At the HSE06 on r2SCAN geometries level, cleavage through a sheet of interstitial Cu in the (10-10) plane of GaN (P63mc) (wurtzite structure, 1.51 Cu per nm² or 1 per 4 primitive cells of the plane, neutral cell, cut between atomic planes 1.84 Å apart, with Ga and N outermost on both sides) (remark: not checked against measurements) shows a segregation energy per Cu atom from the bulk to the relaxed fracture surface (negative for an embrittler) of -4.60 eV, a relative change in relaxed cleavage energy compared with the pristine crystal of -31.1 % and a relaxed work of separation W_sep (both surfaces combined) of 2.47 J/m2. According to TASK on r2SCAN geometries, 1.56 at.% Mn-substituted Ge (Fd-3m, impurity density 6.8×10²⁰ cm⁻³) (periodically repeated neutral dopants, lattice constants fixed at the undoped r2SCAN values, no SOC, L-point conduction band edge) (remark: not checked against measurements; its carriers are neither clearly free nor bound) has a doping-induced energy shift of the lowest sublevel of the split minority-spin conduction band minimum of 0.052 eV, a spectral weight, lowest split CBM level (minority spin) of 71 %, a doping-induced energy shift of the second-lowest CBM sublevel, minority spin of 0.362 eV and a host CBM character of the second-lowest CBM-derived minority-spin level of 12 %. At the PBEsol level, Co (cobalt) (Fm3̄m) (under [111] uniaxial tensile stress) (remark: past the first instability in PBEsol) shows a relative change in volume ΔV/V_0 under 27.5% tensile strain of 19.7 %, a relative change in volume ΔV/V_0 under 30% tensile strain of 21.7 % and a relative change in volume ΔV/V_0 under 32.5% tensile strain of 23.6 %. According to r2SCAN+rVV10 with HSE06 band edges, Alᵢ in rhombohedral bismuth(III) selenide (R3̄m) (remark: a further charge may be stable; a lower state may be missing; this method missed its lab check) has an upper limit of the stable charge-state range of 3 e and a lowest stable charge state of 0.00 e. At the r2SCAN level, a La_Hf-C_O pair in HfO₂ (hafnia) (Pca2₁) (lowest-energy structure taken separately for each charge) (remark: not checked against measurements) shows a V_rel (q = +1, E_F = VBM) of 16.7 Å³, a relaxation volume for q = +1, E_F at the CBM of 18.4 Å³, a biaxial strain coefficient of the formation energy ((001) plane, tensile strain positive) in charge state +1, Fermi energy at the valence-band maximum of -421 meV/% and a ∂E_form/∂ε for [100] uniaxial loading with free lateral relaxation, tensile strain positive, charge +1, Fermi energy at the VBM of -259 meV/%. At the rev-vdW-DF2 level, the splitting of surface-bound HCOOH into surface-bound CHOH and one oxygen adatom on iridium (111) precovered with methylcyclopentadienyl at an areal density of 1.9 nm⁻² (surface cell area 1.61 nm²) (remark: this method missed its lab check on clean surfaces' barriers) shows an E_a from the adsorbed reactant of 0.73 eV and a reverse activation energy relative to the separately adsorbed products of 0.58 eV. At the r2SCAN+rVV10 level, layered hexagonal (held flat) GaN with Ca on 25% of the cation sites and Ge on 25% of the cation sites (stress-free, one quasi-random Ga24Ca12Ge12N48 cell) shows a Ga effective coordination number of 3.7, a d_mean(Ga), bond length of 1.978 angstrom, a Ca effective coordination number of 4.7, a d_mean(Ca), bond length of 2.306 angstrom, a Ge effective coordination number of 3.9 and a d_mean(Ge), bond length of 1.906 angstrom. At the PBE0-D3(BJ) on r2SCAN+rVV10 geometries level, the reaction Ge-O + NH3 → Ge-NH2 + H-O of one molecule with one Ge-O bond in amorphous phase of GeO₂ (bond length 1.76 Å at the one typical bond chosen, Ge–O bonds of the attacked Ge 1.76, 1.76, 1.76, 1.77 Å, leaving O with 2 Ge neighbours at an angle of 126° to the bond) (remark: a learned potential made the glass; the highest of 2 saddles; a higher saddle may lie on the way) shows a calculated Γ-point band gap of the cell at the transition state of 5.40 eV. At the LC-ωPBE-D3(BJ)/SMD//B3LYP-D4 level, the aqueous oxidation of the Si-Ge bond of SiH-Ge at a corner of a ten-atom cage cut from silicon and capped with H, as on a (111) face, with Si elsewhere (a cluster model of SiGe) by peracetic acid (etchant conc. 1 M, single-step oxidation, 3 added explicit H₂O) (remark: this method missed its lab check; ωB97M-V's barriers for Ge and SiGe are far above those from measured etch rates) shows an activation free energy at 25 °C (largest rise from the reactants or any earlier minimum) of 140.9 kJ/mol and a log10 of the per-bond transition state theory rate in s⁻¹ at 25 °C in 1 M etchant of -11.9. At the r2SCAN ΔSCF level, an In atom (with a share of the trapped electrons; neighbours O at 2.15, 2.15, 2.18, 2.21 and 2.45 Å; nearest metal In at 2.86 Å; 2.67 Å from the defect) at interstitial H (charge -1; as a hydroxyl; nearest metals In at 2.4 Å, In at 2.5 Å, In at 2.7 Å, In at 2.9 Å and In at 2.9 Å) in In₂O₃ (amorphous) (remark: not checked against measurements; a learned potential made the glass; it may ionize in a larger cell; metals trap two of the electrons, and in HSE06 such forms are almost never as stable as charge +1; includes a lasting rearrangement of the glass; without the cell's charged background, about 0.2 eV higher per unit of positive charge) shows an indium 3d core-level binding energy minus its mean value in the film without defects of -0.73 eV. According to r2SCAN with semicore states, a Ga atom (bonded to 5 O at 1.85 to 2.05 Å) in amorphous multicomponent oxide with In, Ga and Zn cations in a mole ratio of 1:3:6 (sample 5, generated by quenching, no defect introduced) (remark: such values missed their lab check; a learned potential made the glass) has a C_Q(⁷¹Ga) of -11.8 MHz. According to HSE06, a germanium dangling bond with three germanium neighbors after hydrogen addition, close to the interface of GeO₂ with Ge(001) (located in Ge, interface 2 at a distance of 1.4 Å) (remark: one site in one model; a lower structure may be missing; not checked against measurements) has an E_b(H) at constant q = 0 (vs. free H atom, E_b > 0 means bound) of 2.81 eV, a binding energy referenced to a single H atom in vacuum (p-type limit with E_F at the Ge VBM, positive for exothermic binding) of 2.81 eV, an energy required to remove H as a free atom with E_F at the center of the Ge bandgap of 2.60 eV and a H binding energy with respect to the isolated atom, Fermi energy at the conduction-band edge of Ge (positive if binding is favourable) of 2.27 eV. According to rev-vdW-DF2 on r2SCAN+rVV10 geometries, one triplet O2 molecule in amorphous CaMgSi2O6 (at one cell's lowest site, centred 2.75 Å from the nearest atom of the undisturbed glass, closest contact O to Mg 2.72 Å) (remark: not checked against measurements; a learned potential made the glass; the search can miss sites where the gas takes an electron or reacts) has a solution energy (relative to the free gas, negative if bound) of -0.22 eV. According to HSE06, interstitial O near the interface of amorphous La2O3 on amorphous SiO2 (1.8 Å into the amorphous La2O3 from interface 1, bonded to 4 La at charge +2, bonded to 4 La at charge -2) (remark: one site in one model; a metastable level; the defect moves or rebonds away from this site; not converged with the cell's size; its depth differs with its charge; this method missed its lab check; includes rebonding) has an offset ΔQ of the potential energy minima in the configuration coordinate diagram, +2/+1 of 5.7 amu^½ Å. According to r2SCAN, brittle cleavage on a (001) plane containing an interstitial hydrogen layer in MoSi₂ (molybdenum disilicide) (I4/mmm) (C11b, H areal density 2.44 atoms/nm², i.e. 1 per 4 primitive cells of the cleavage plane, no net charge, cleavage between layers separated by 1.33 Å, symmetric Si termination) has a cleavage stress σ at an opening of 2.2 Å (unrelaxed) of 4.52 GPa. At the r2SCAN with semicore states level, an O atom (bonded to 4 In at 2.09 to 2.31 Å) in amorphous In-Zn oxide (In:Zn = 1:1) (defect-free, quenched sample 5) (remark: such values missed their lab check; a learned potential made the glass) shows a ¹⁷O QCC (C_Q) of -3.35 MHz. According to HSE06//r2SCAN+rVV10, the removal of one surface atom as In(g) on O/InP(110) with 2.0 O atoms nm⁻² adsorbed on the originally clean surface (1.47 nm² surface cell) (remark: not checked against measurements; a rebuilt layer, which a real surface needn't reach; an upper bound) has a removal energy at the easiest site found, with any ligands taken from the surface of 5.11 eV. At the rev-vdW-DF2 level, the band of the antisymmetric C-H stretch of CH3 bonded to Mo (one mode per cell) at the reacting site after the step O-MoCl4* + AlMe3 → O-MoMeCl3* + AlMe2Cl (earlier: MoCl5 binds at O-H and loses Cl as HCl) on Q³ α-cristobalite SiO₂(101) surface (4.9 SiOH nm⁻²) (cell area 1.6 nm²) (remark: not checked against measurements; the product may have lower forms) shows an infrared intensity I_⊥ (per cell, field perpendicular to the surface plane) of 0.1 km/mol. According to binary-encounter-Bethe (BEB) theory on G0W0 levels//ωB97X-D3(BJ), gaseous Rh(EtCp)(cod) (name: (1,5-cyclooctadiene)(ethylcyclopentadienyl)rhodium) (remark: not checked against measurements) has a total cross section for ionization by electron impact at 50 eV of 46.5 Å², a total cross section for ionization by electron impact at 70 eV of 48.5 Å², a total cross section for ionization by electron impact at 100 eV of 46.8 Å², a total cross section for ionization by electron impact at 200 eV of 36.7 Å², a total cross section for ionization by electron impact at 500 eV of 21.4 Å² and a total cross section for ionization by electron impact at 1000 eV of 12.9 Å². According to PBEsol, diffusion of the interstitial O along the coincidence interface of IrAl(110) with O-terminated α-quartz SiO2(0001) (commensurate 10:6 interface supercell, rotated 0°, SiO₂ strained 1.4%/-0.6%) (remark: the same calculation in r2SCAN missed its lab check; an idealized interface; metastable, as the host can rebuild around the defect) has a migration activation energy E_a,m parallel to [001] of 1.65 eV, a migration activation energy E_a,m parallel to [11̄0] of 1.64 eV, a lowest activation energy for migration along the boundary minus that in the bulk of 1.35 eV and a migration barrier in the easiest direction minus the bulk's, plus the segregation energy of -2.20 eV. At the HSE06 on r2SCAN geometries level, an O atom (bonded to 3 In and 1 Zn; 3.55 Å from the defect) at an O vacancy with one H 3.7 Å away (charge -1; as H on metal; the missing O was bonded to 2 Ga and 1 Zn; the metals nearest to the vacant site are Zn at 1.4 Å, In at 1.9 Å, Zn at 2.3 Å, Ga at 3.0 Å and Zn at 3.3 Å) in amorphous In-Ga-Zn oxide (In:Ga:Zn = 1:1:2) (remark: such values missed their lab check; a learned potential made the glass; metals trap two of the electrons, and in HSE06 such forms are almost never as stable as charge +1) shows a ¹⁷O QCC (C_Q) of 1.62 MHz. At the LAK on r2SCAN geometries level, an In atom (bonded to 5 O at 2.06 to 2.16 Å) in a-InGaO (In:Ga = 1:2) (sample 8, generated by quenching, no defect introduced) (remark: such values missed their lab check, which had only other elements; a learned potential made the glass) shows a ¹¹⁵In nuclear quadrupole coupling constant (C_Q) of 133 MHz. According to rev-vdW-DF2, the elementary step AlH(CH₃)₂* → AlH(CH₃)* + CH₃* on CoAl(110) (Al/Co termination) precovered with 3.3 CH₂CHCH₂ per nm² (surface cell area 0.91 nm²) (remark: this method puts whole depositions too far uphill) has a reaction energy with each species adsorbed separately of -0.73 eV. According to r2SCAN, a missing aluminum atom near the interface of Al₀.₂₅Ga₀.₇₅N coherently grown on GaN(0001) (in Al₀.₂₅Ga₀.₇₅N, 6.1 Å from interface 2 (GaN (0001̄), N face, against Al₀.₂₅Ga₀.₇₅N), 4 N neighbours) (remark: one site in one model; the same calculation in HSE06 missed its lab check) has an effective electron correlation energy, U_eff, of the defect in charge state -1 of 0.40 eV.